DFT results

crystal & space group & case & functional & remark & result \\
\hline
W(110) (clean surface) & - & reaction SiMe2Cl2 → SiC2H6* + Cl* + Cl* (in which further bonds part too; SiMe2Cl2 = dichlorodimethylsilane), 10 Pa gas pressure, 1.13 nm² cell & transition-state theory on rev-vdW-DF2//r²SCAN+rVV10 & this method missed its lab check on sticking probabilities & Ea(from adsorbed state, 250 °C) in the Arrhenius rate law 0.37 eV; log10 of the surface reaction rate constant relative to the adsorbed state, k in s⁻¹, T = 250 °C 8.6; log10 of the probability of reaction per gas-surface collision at 250 °C -2.1 \\
4H-carborundum & P6₃mc, #186 & sulfur dopant on a silicon site, lowest-energy structure taken separately for each charge & hybrid DFT (HSE06) & the same atoms are lower as another defect; it may have changed its form; a charge isn't stable at this strain; not checked against measurements & thermodynamic transition level ε(+1/0) relative to the valence band maximum under -2% biaxial strain in the (001) plane 2.141 eV \\
one extra H2O molecule (intact or dissociated into two OH groups) in amorphous In-Ga-Zn-O (In:Ga:Zn = 4:2:3) & - & at a site beside a void where it rests at charge 0 as two hydroxyls, with O bonded to Zn at 2.00 Å, In at 2.28 Å, In at 2.30 Å, and O bonded to Ga at 1.92 Å, In at 2.25 Å, Fermi level at the conduction band minimum, against water vapour & DFT (r2SCAN) & a learned potential made the glass; not checked against measurements, and a related check on crystals missed; without dispersion; one site in one model & E_form, charge state 0 -1.74 eV \\
InGaZnO₄ in a low-density amorphous state at 4.75 g/cm³ & - & O atom (of those within 4 Å) whose 1s level changes most at interstitial H (charge -1) & HSE06 ΔSCF on r²SCAN geometries & not checked against measurements; a learned potential made the glass; without the cell's charged background, about 0.2 eV higher per unit of positive charge; some sites aren't minima in HSE06; some sites include a lasting rearrangement of the glass; most sites probably have a lower form & mean shift in O 1s core-electron binding energy (ΔCEBE) across 32 sites, measured from the oxygen average in the defect-free film -0.45 eV; O 1s BE shift vs. the defect-free film's O mean (lowest of 32 sites) -1.35 eV; highest of 32 site-resolved oxygen 1s binding-energy shifts, with the oxygen mean in the defect-free film taken as zero 0.71 eV; mean O 1s binding-energy shift of the 3 sites coordinated by 2 Ga and 1 Zn, referenced to the mean for O in the defect-free film 0.06 eV; mean O 1s binding-energy shift of the 3 sites coordinated by 2 In and 1 Ga, referenced to the mean for O in the defect-free film -0.53 eV; mean O 1s binding-energy shift of the 3 sites coordinated by 2 In and 2 Ga, referenced to the mean for O in the defect-free film 0.18 eV \\
Sn-doped Σ9 (221)[11̄0] symmetric tilt grain boundary in bcc Mo & - & area per solute atom of 0.89 nm² & DFT (PBEsol) & only its sign in r2SCAN was checked against measurements & effect of solute on work of separation, per solute atom, Rice-Wang (positive = cohesion-enhancing, negative = embrittling), without solute rearrangement to other surface sites -1.22 eV \\
methylated amorphous SiO₂ with 2.8 Si-CH₃/nm² and 1.4 OH/nm² (model of SiOCH) & - & GeH4 adsorbed, 10 Pa gas pressure, 1.45 nm² cell & transition-state theory on HSE06-D3(BJ)//r²SCAN+rVV10 & not checked against measurements; one patch of a glass that a learned potential made; the slab may have a lower form & log10 θ_mol,eq (fractional, non-reactive) at 250 °C -6.6 \\
amorphous Si₃N₄ surface with 4.3 NH₂ nm⁻² and 4.3 NH nm⁻² & - & reaction Ru(tmm)(CO)3 → Ru(tmm)(CO)2* + CO (Ru(tmm)(CO)3 = tricarbonyl(trimethylenemethane)ruthenium) at a full inhibitor layer of benzotriazole (bound by benzotriazole + NH2* → C6H4N3* + NH3; 3.4 per nm²), less one molecule per cell,, 1.16 nm² periodic slab model & ωB97M-V//r²SCAN+rVV10 & not checked against measurements; its edge-sharing tetrahedra may be unusually reactive; one patch of a glass that a learned potential made; the slab has a lower form & ΔE_rxn (separated reactants → adsorbed products) 0.12 eV; overall reaction energy, separated reactants to separated products 0.28 eV \\
Cs₂Cu₅Se₄ & Cmcm, #63 & r2SCAN-relaxed structure, a < c < b & r²SCAN + Boltzmann transport with a constant mean free path & this method missed its lab check; a component's sign depends on the scattering that is assumed; so anisotropic that a polycrystal's value can lie far from the mean; numerically unsure, as it hardly conducts in one direction & ordinary RH (B ∥ a, B → 0, 295 K) 110 ×10⁻¹⁰ m³/C; ordinary Hall coefficient for B ∥ b and ωcτ ≪ 1 at 295 K (RH < 0 for electrons) 13.3 ×10⁻¹⁰ m³/C; initial slope dρ_H/dB of the ordinary Hall resistivity at 295 K for B ∥ c (negative if electron-like) 9.06 ×10⁻¹⁰ m³/C; ordinary RH at 295 K (low-field limit, directional average, negative if electron-like) 44.0 ×10⁻¹⁰ m³/C \\